Calculated properties

Formula, Space group, Case, Theory, Remark, Result
aqueous oxidation of the Si-Si bond of Si(NH2)3-SiH3 (a cluster model of silicon-rich nitride) by H2O2, -, "stepwise oxidative pathway, 1 M etchant, 3 added explicit waters", ωB97M-V/SMD//B3LYP-D4, this method missed its lab check, "ΔGRC relative to isolated reactants (T = 25 °C) 15.0 kJ mol⁻¹; relative Gibbs energy of TS1 (Si-O formation, 25 °C, separated reactants taken as zero) 48.1 kJ mol⁻¹; ΔG of the adduct intermediate with respect to the separate reactants at 25 °C -9.4 kJ mol⁻¹; Gibbs energy at 25 °C of the 2nd TS (forming bond Si–O, breaking bonds Si–Si and O–O) minus that of the separated reactants 36.8 kJ mol⁻¹; Gibbs free energy of the product complex relative to the separated reactants at 25 °C -579.4 kJ mol⁻¹"
ruthenium metal, "P63/mmc, hexagonal", "cleavage along a (0001) plane doped with Co at Ru sites, 5.26 Co atoms/nm² (1 per 3 primitive surface cells), charge-neutral supercell, cleaved between atomic layers 2.13 Å apart", r2SCAN, -, rigid decohesion energy at an opening of 0.25 Å 0.459 J m-2; rigid decohesion energy at an opening of 0.45 Å 1.142 J m-2; rigid decohesion energy at an opening of 0.55 Å 1.511 J m-2; rigid decohesion energy at an opening of 0.65 Å 1.879 J m-2; rigid decohesion energy at an opening of 0.9 Å 2.745 J m-2; rigid decohesion energy at an opening of 1.4 Å 4.055 J m-2
outward diffusion of O at the Si/Ti-terminated C54-TiSi2(131) surface, -, "axes a < b < c, the most weakly bound atom of an adsorbed layer of 9.5 O atoms/nm² (7 per cell), with the others left on the surface, from its most stable site 2.15 to 4.3 Å deep to that up to 2.15 Å deep", RPBE on rescaled rev-vdW-DF2 geometries, "not checked against measurements; a lower route may have been missed; not the effective barrier, as the route passes a lower minimum that would trap the atom", "saddle-point energy relative to the initial site, ZPE not included 0.41 eV"
"a 3-atom Fe cluster on bare Si(100), with buckled dimers (p(2×2))", -, lowest heaped or upright form, r2SCAN+rVV10, may include a change of the surface itself; an atom lies within the surface, "minimum intra-cluster Fe-Fe bond length 2.26 Å; nearest-neighbour distance to surface Si 2.33 Å; overall charge state of the cluster from Bader charge analysis 0.32 e; total Hirshfeld spin moment of the cluster 6.9 Bohr magnetons; E_adh (vs. isolated cluster at its as-adsorbed geometry, positive if bound) 8.13 eV"
gaseous Si(OMe)3(StBu), -, name: (tert-butanethiolato)trimethoxysilane, G0W0@ωB97X-D3(BJ)//ωB97X-D3(BJ), -, "ionisation energy of occupied level 19, counted from the highest, degenerate levels grouped 18.2 eV"
β-Si3N4(0001) slab capped with 6.0 OH/nm² and 6.0 NH/nm², -, "etch step (*N)2(*NH)Si(OH) + H2O(g) → (*N)(*NH)Si(OH)2 + *NH (H2O breaking the Si-N back bond (to *N), with a neighbouring group of the surface as the proton's relay), 1.50 nm² slab model", transition-state theory on HSE06-D3(BJ)//r2SCAN+rVV10, "r2SCAN+rVV10 missed its lab check on barriers; the saddle may be that of another motion; the surface is metastable, as it has a lower form", "log base 10 of the number of barrier crossings per second per open site from the gas at 25 °C and 1 Torr -25.2; log base 10 of the number of barrier crossings per second per open site from the gas at 250 °C and 1 Torr -13.7; log base 10 of the number of barrier crossings per second per open site from the gas at 600 °C and 1 Torr -7.5; log10 of the forward rate constant (s⁻¹) at 25 °C, starting from the adsorbed reactant -23.1; log10 of the forward rate constant (s⁻¹) at 250 °C, starting from the adsorbed reactant -8.0; log10 of the forward rate constant (s⁻¹) at 600 °C, starting from the adsorbed reactant 0.0"
a shorted capacitor of polar (Pca21) Hf0.5Zr0.5O2 (111) between Rh(111) electrodes, -, "6 cation planes thick, ordered alloy, fcc Rh strained to fit the film, abrupt single-domain model, polarization counted from cubic fluorite, with 1/2 O removed for each outermost cation at its top interface, polarized away from the top interface", PBEsol with a finer k-mesh on r2SCAN+rVV10 geometries, the same calculation in HSE06 missed its lab check, Schottky barrier for electrons ΦBn (P away from the contact) 1.53 eV; Schottky barrier for electrons ΦBn (P toward the contact) 1.84 eV; hole injection barrier at the electrode from which the polarization points away 2.47 eV; Φp (P pointing toward the interface) 2.17 eV
Y-doped wurtzite AlN with Y on 8.33% of cation sites, -, "biaxially strained (+2%) (0001) film, single Al44Y4N48 SQS, coherent polarization reversal through the layered hexagonal phase", r2SCAN, the same calculation in r2SCAN+rVV10 missed its lab check; real films switch at far lower fields, "forward-switching intrinsic Ec, from the steepest gradient of the energy–polarization path 27.7 MV/cm; ideal coercive field from the steepest point of the switching energy profile, backward 27.6 MV/cm"
oxygen vacancy with incorporated nitrogen near the interface between amorphous SiO2 and the amorphous InGaZnO4 beneath it, -, 3.1 Å from interface 2 on the amorphous InGaZnO4 side, HSE06, one site in one model; a lower structure may be missing; the passivant doesn't stay bonded at the defect; includes a wider rearrangement of the stack; an unsure charge correction; its depth differs with its charge; not checked against measurements, "energy released on binding a free N atom, with the Fermi level at the valence-band maximum of amorphous InGaZnO4 8.71 eV; binding energy of N relative to a free N atom (positive if bound), Fermi level at midgap of amorphous InGaZnO4 4.78 eV"
a Si vacancy near the interface of Al2O3 on 4H-SiC(0001), -, "5.9 Å into the 4H-SiC from interface 1, the Si face, (0001), of 4H-SiC against Al2O3, at a site bonded to 4 C", TASK, one site in one model; the same calculation in HSE06 missed its lab check, effective U for charge state -2 0.34 eV; effective U for charge state -3 0.50 eV
monoclinic hafnium dioxide, -, "magnesium-on-hafnium substitution adjacent to a silicon-on-hafnium substitution, charge -1, spin 1/2, about C1 symmetry, nucleus: Hf with 7 O at 2.03 to 2.33 Å, 3.51 Å from the atom with the most spin", DD-PBE0 on HSE06 geometries, this charge is never the stable one; the isotropic part lacks core polarization, isotropic hyperfine coupling constant of ¹⁷⁷Hf -9.39 MHz; ¹⁷⁷Hf dipolar HFC A_dip (A∥ = A_iso + 2A_dip) 0.69 MHz
Rh(acac)3(ads) → Rh(acac)2(ads) + acac(ads) on NH-precovered Rh(211) (5.6 NH/nm²), -, "1.78 nm² cell, acac: acetylacetonate", r2SCAN+rVV10//rev-vdW-DF2, the same calculation in rev-vdW-DF2 missed its lab check on clean surfaces' barriers; any barrier to entering the layer is left out; DFT didn't follow the whole path; the slab's lower magnetic state isn't used, apparent activation energy relative to the gas-phase reactant -0.51 eV
amorphous InGaZnO4 cooled from the melt at 3 K/ps, -, "In atom (bonded to 6 O; 3.77 Å from the defect) at an O vacancy with one H 4.4 Å away (charge +1; as H on metal; the missing O was bonded to 2 Ga and 1 Zn; the metals nearest to the vacant site are Ga at 1.8 Å, Ga at 2.0 Å, Zn at 2.7 Å, Zn at 2.9 Å and Zn at 3.2 Å)", r2SCAN, "not checked against measurements; a learned potential made the glass; without the cell's charged background, about 0.2 eV higher per unit of positive charge; with the core hole its sign may differ", "initial-state contribution to the In 1s binding energy shift from the average over In atoms in the defect-free film -0.27 eV; In 1s BE shift (initial state only, same atom, defective minus pristine) -0.41 eV"
amorphous In-Ga-Zn oxide (In:Ga:Zn = 3:1:1), -, "O atom (bonded to 1 In and 3 Ga; 2.57 Å from the defect) at an O vacancy holding two H (charge +2; as one H on metal and a hydroxyl; the missing O was bonded to 1 In and 2 Ga; nearest metals Ga at 1.9 Å, Ga at 2.2 Å, In at 2.8 Å, In at 3.4 Å and In at 3.5 Å)", HSE06 on r2SCAN geometries, such values missed their lab check; a learned potential made the glass, C_Q(¹⁷O) 2.25 MHz
reaction Sc(MeCp)3* → Sc(cyclo[C(CH2)CHCHCHCH])(MeCp)2* + H* on Sc/Si-terminated ScSi(010) (axes c < a < b), -, -, harmonic transition-state theory on r2SCAN+rVV10//rev-vdW-DF2, "the same calculation in rev-vdW-DF2 missed its lab check on barriers; an adsorbed state has a lower form, perhaps behind a barrier", log10 of the rate constant of the forward reaction in s⁻¹ at 200 °C 4.0; log10 of the rate constant of the forward reaction in s⁻¹ at 300 °C 5.5; log10 of the rate constant of the forward reaction in s⁻¹ at 400 °C 6.6
F_i at the (10-12) twin boundary in WC-type TaN, -, 1 solute atom per 0.69 nm², RPBE, not checked against measurements, "Rice-Wang change in cleavage work per impurity atom (negative when embrittling), impurity at its minimum-energy site on either cleaved surface -3.55 eV"
"amorphous mixed oxide of indium, gallium and zinc in the atomic proportions 5:1:6", -, "interstitial H (charge 0; as H on metal; nearest metals Zn at 1.8 Å, Zn at 1.8 Å, In at 2.1 Å, Zn at 2.9 Å and In at 3.5 Å)", HSE06, not checked against measurements; a learned potential made the glass; the structure isn't a minimum in HSE06, "energy relative to the average of the two neighboring charge states, positive if this configuration is never stable, with only the hydride counted at -1 2.21 eV"
"surface reaction AlClI* → AlI* + Cl* over η2-CuAl(001) (Al/Cu termination, b < c < a setting)", -, -, harmonic transition-state theory on optB88-vdW//rev-vdW-DF2, the same calculation in rev-vdW-DF2 missed its lab check on barriers, "log10 of the rate constant of the forward reaction in s⁻¹ at 200 °C 8.9; log10 of the rate constant of the forward reaction in s⁻¹ at 300 °C 9.6; log10 of the rate constant of the forward reaction in s⁻¹ at 400 °C 10.0; log10 of the reverse rate coefficient in s⁻¹ per surface site at 300 °C, for unit coverages of the reacting species 8.0"
one Br atom on free-standing graphene with a four-atom hole (one C and its three neighbours) whose 6 rim atoms each carry one H, -, -, rev-vdW-DF2 on r2SCAN+rVV10 geometries, barely checked against measurements, "BE at the most stable site (vs. gas-phase atom, positive if bound) 1.50 eV; ΔE relative to ½ Br2, deepest site -0.26 eV; energy of the deepest site relative to adsorption on the pristine sheet -0.63 eV"
the reaction CH2CHCH2* → CH2CHCH* + H* on Al-terminated NiAl(100), -, -, harmonic transition-state theory on RPBE//rev-vdW-DF2, -, "log10 of the rate constant of the forward reaction in s⁻¹ at 200 °C 1.5; log10 of the rate constant of the forward reaction in s⁻¹ at 300 °C 3.6; log10 of the rate constant of the forward reaction in s⁻¹ at 400 °C 5.1; log10 of the reverse rate coefficient in s⁻¹ per surface site at 300 °C, for unit coverages of the reacting species 3.3"
molybdenum monocarbide, "P-6m2, hexagonal", "vacancy-mediated migration of vanadium, Mo-site species + V_Mo pair, chemical-potential range cut off by elemental precipitation or spontaneous vacancies, stability against other compounds not imposed", RPBE on r2SCAN geometries, the same calculation in r2SCAN missed its lab check; diffusion in real samples may be far faster, "activation energy of diffusion with equilibrium vacancies, Mo-rich 8.27 eV; activation energy of diffusion with equilibrium vacancies, C-rich 7.90 eV"
monoclinic zirconium oxide, -, "strontium-on-zirconium substitution adjacent to a tantalum-on-zirconium substitution, charge 0, spin 1/2, about C1 symmetry, nucleus: Zr with 7 O at 2.04 to 2.31 Å, 3.91 Å from the atom with the most spin", PBEsol on HSE06 geometries, "this charge is never the stable one; the sign means little, as η is near 1", CQ(⁹¹Zr) 22.9 MHz
an O vacancy in amorphous In-Ga-Sn oxide (In:Ga:Sn = 1:1:1), -, "mean over sites, Fermi level at the conduction band minimum, against ½O2", r2SCAN, a learned potential made the glass; not checked against measurements, charged-state formation energy (q = +2) 2.17 eV
bilayer of GaSe-type Ga2SSe (S-Ga-Ga-Se from the bottom) on H-MoTe2 sliding from AbA BccB to AbA CaaC stacking, -, "site order bottom to top, uppercase = anion, coherently strained layers", LDA, not checked against measurements; the LDA lacks long-range dispersion, interlayer binding energy (in AbA BccB stacking) 11.14 meV/Å²